Simulation summary

DFT-LDA run on BaSrZrPdO₆ (F4̄3m) (remark: doubtful: the cell and its end members may not have kept one structure) finished: E_mix (ref. Ba₂ZrPdO₆ and Sr₂ZrPdO₆, both Fm3̄m) = 4.112 meV per atom